Calculated properties

Task: estimate the r2SCAN ΔSCF on r2SCAN+rVV10 geometries result for a surface Ga atom (bonded to 4 O, and to F of the adsorbate; 1.8 Å below the adsorbate-free surface's top heavy atom) beside reacted NF3 (split into FNO (with O from the slab, with no bond to the surface), F (on Ga and Zn) and F (on Ga)) on non-crystalline InGaZnO4 carrying 6.9 OH per nm² of surface (adsorption density 0.86 nm⁻²) (remark: its lab check passed, but had no case like this; one small patch, and a learned potential made the glass; the surface is metastable, as it has a lower form; other products may be lower).
Answer: core-level Ga 2p3/2 binding-energy shift (relative to the substrate's own line) 0.93 eV, initial-state part of the Ga 2p3/2 shift (relative to the substrate's own line) 0.42 eV and final-state (screening) part of the Ga 2p3/2 shift (relative to the substrate's own line) 0.51 eV